Na₇BiMg₂HgTeO₁₂ (space group P2, #3), temperature: 300
functional: HSE06 hybrid DFT
lattice thermal conductivity along the c axis at room temperature (BTE, HSE06): 1.85 W/m-K

PtSiS (space group Pca2₁, #29), temperature: 300
functional: HSE06 hybrid DFT
lattice thermal conductivity along the c axis at room temperature (BTE, HSE06): 48.02 W/m-K

Cs₂SrSiS₄ (space group P2₁/c, #14), temperature: 300
functional: HSE06 hybrid DFT
lattice thermal conductivity along the c axis at room temperature (BTE, HSE06): 0.45 W/m-K

HgGa₂SiP₄ (space group I4̄2m, #121), temperature: 300, grain: 50
functional: HSE06 hybrid DFT
lattice thermal conductivity along the c axis at room temperature (BTE, HSE06): 13.01 W/m-K
proportion of κ_lat remaining with grain-boundary scattering in 50 nm grains at room temperature (HSE06 hybrid functional): 27 %

RbTaO₃ (space group R3̄, #148), temperature: 300
functional: HSE06 hybrid DFT
lattice thermal conductivity along the c axis at room temperature (BTE, HSE06): 1.28 W/m-K

KAgV2Te2O12 (space group Cc), temperature: 300
functional: HSE06 hybrid DFT
lattice thermal conductivity along the c axis at room temperature (BTE, HSE06): 1.27 W/m-K

BaGa₂SiS₆ (space group P1, #1), temperature: 300
functional: HSE06 hybrid DFT
lattice thermal conductivity along the c axis at room temperature (BTE, HSE06): 0.85 W/m-K

Ca₂Pt₃O₈ (space group R3̄m, #166), temperature: 300
functional: HSE06 hybrid DFT
lattice thermal conductivity along the c axis at room temperature (BTE, HSE06): 16.40 W/m-K

AlBO3 (space group Cmcm), temperature: 300
functional: HSE06 hybrid DFT
lattice thermal conductivity along the c axis at room temperature (BTE, HSE06): 25.48 W/m-K

PbTi₂O₅ (space group Pbam, #55), temperature: 300
functional: HSE06 hybrid DFT
lattice thermal conductivity along the c axis at room temperature (BTE, HSE06): 1.95 W/m-K

delafossite CuScO2 (space group R-3m), temperature: 300
functional: HSE06 hybrid DFT
lattice thermal conductivity along the c axis at room temperature (BTE, HSE06): 47.25 W/m-K

YbS₂ (space group Pa3̄, #205), temperature: 300
functional: HSE06 hybrid DFT
lattice thermal conductivity along the c axis at room temperature (BTE, HSE06): 2.35 W/m-K

Pb₂TiO₆ (space group P4₂/mnm, #136), temperature: 300
functional: HSE06 hybrid DFT
lattice thermal conductivity along the c axis at room temperature (BTE, HSE06): 6.26 W/m-K

ZnCoAlO₄ (space group P4₁22, #91), temperature: 300
functional: HSE06 hybrid DFT
lattice thermal conductivity along the c axis at room temperature (BTE, HSE06): 39.63 W/m-K

AlSbO₄ (space group Cmmm, #65), temperature: 300
functional: HSE06 hybrid DFT
lattice thermal conductivity along the c axis at room temperature (BTE, HSE06): 58.49 W/m-K

LiYMgF₆ (space group P312, #149), temperature: 300
functional: HSE06 hybrid DFT
lattice thermal conductivity along the c axis at room temperature (BTE, HSE06): 4.97 W/m-K